NbAuAl (P63/mmc) | DFT (r2SCAN) | lattice constant a: 4.434 Å | c-axis length: 5.877 Å | density ρ: 10.52 g cm⁻³ | average nearest-neighbor distance ⟨d$_{NN}$⟩: 2.686 Å | minimum interatomic distance: 2.560 Å
GaHg$_{2}$AgS$_{2}$Se$_{2}$ (Cm) | BEEF-vdW | volume: 27.3 A^3/atom
SnPtLaLi (F$\bar{4}$3m), Ag-for-Pt substitution, 1 out of 8 | PET-OMAD-S (machine-learned potential) | ΔE$_{sub}$: 1.27 eV
HfZrBiSb (P-3m1), (11-20) surface, 8.2 Å film | DFT (r2SCAN) | computed VBM–CBM gap: 0.00 eV
BaAu2Sn (P63/mmc) | r2SCAN+SOC (remark: doubtful: it includes the strain energy of another functional's geometry) | E$_{f}$: -0.61 eV atom⁻¹
Ni2SeTe2 (P-1) | HSEsol | electronic density of states near the Fermi level (within about 0.2 eV): 0.427 states/eV per atom
Ta8Ag (I4/mmm), (110) surface, 13.6 Å film | optB86b-vdW | vacuum work function: 4.97 eV
Al$_{2}$CuNi$_{2}$ (P3m1) | r2SCAN+rVV10 | volume: 13.0 A^3/atom
Bi$_{2}$AuMg$_{6}$ (P$\bar{6}$2m) | PET-OMat-S (machine-learned potential) | E$_{f}$: -0.30 eV atom⁻¹
EuCl2 (Pnma), (010) surface, 4.4 Å film | HSE03 | computed VBM–CBM gap: 3.34 eV
Cr$_{2}$Tl$_{4}$F$_{2}$I$_{3}$Cl$_{3}$ (C2) | hybrid DFT (HSE06) (remark: doubtful: it includes the strain energy of another functional's geometry) | E$_{f}$: -1.36 eV atom⁻¹
purple plague (AuAl2) (Fm-3m), Mg substituting for Al, 12.5% Mg | DFT (r2SCAN) (remark: doubtful) | electronic density of states near the Fermi level (within about 0.4 eV): 0.360 states/eV per atom
ZrHf$_{3}$CN$_{2}$ (R3m) | HSEsol | electronic density of states near the Fermi level (within about 0.4 eV): 0.384 states/eV per atom
PtNi2B (Cmcm) | r2SCAN+rVV10 | electronic density of states near the Fermi level (within about 0.4 eV): 0.659 states/eV per atom
Y2MnAsO8 (I-4m2), (100) slab, 7.1 Å thick layer | HISS | ionization potential (IP): 8.61 eV
Ni$_{3}$Pt$_{2}$Fe$_{2}$ (I4/mmm) | DFT (PBEsol) | elastic stiffness c13: 193.4 GPa | elastic stiffness c33: 274.1 GPa | elastic stiffness c44: 90.11 GPa | largest on-site spin moment: 2.747 Bohr magnetons | ν$_{H}$: 0.343 | isotropic aggregate V$_{P}$: 5.047 km s⁻¹
CrVO4-type VInO$_{4}$, Al-for-vanadium substitution, 1 out of 6 | DFT (r2SCAN) | computed energy gap between occupied and unoccupied states: 1.147 eV
RuSr$_{2}$LiO$_{6}$ (I4/m) | SevenNet-l3i5 (machine-learned potential) | E$_{f}$: -1.85 eV atom⁻¹
Hg$_{2}$Cd$_{2}$STe$_{3}$(11$\bar{2}$0) (R3m), 11.2 Å thick | PBEsol+D3(BJ) (remark: doubtful: it includes the strain energy of another functional's geometry) | surface energy σ: 0.46 J/m2
YAP (AlYO$_{3}$), Fe-for-Al substitution, 1 out of 8 | hybrid DFT (HSE06) (remark: doubtful: two programs disagree under PBEsol) | computed widest DOS gap near the Fermi level E$_{F}$: 4.016 eV | computed energy gap between occupied and unoccupied states: 4.016 eV | net spin magnetic moment per cell: 5 Bohr magnetons | largest on-site spin moment: 4.140 Bohr magnetons
V$_{2}$CaO$_{6}$ (C2/m), Cr-for-vanadium substitution, 25% Cr doping | DFT (PBEsol) | net spin magnetic moment per cell: 1 Bohr magnetons | largest on-site spin moment: 0.738 Bohr magnetons
Rb$_{2}$TeO$_{2}$F$_{4}$(101) (I4/m), 15.3 Å thick | HISS+SOC | CBM depth below vacuum: 1.93 eV
W5Mo4 (I4/mmm), (100) surface, 14.1 Å film | DFT (PBEsol) | surface energy σ: 4.09 J/m2
ilmenite-type ZnGeO$_{3}$ (R$\bar{3}$) | DFT (PBEsol) | elastic stiffness c44: 26.13 GPa | ν$_{H}$: 0.363 | isotropic aggregate V$_{P}$: 6.467 km s⁻¹ | v$_{t}$ (polycrystal): 2.995 km s⁻¹ | Debye characteristic temperature from elastic data: 467.5 K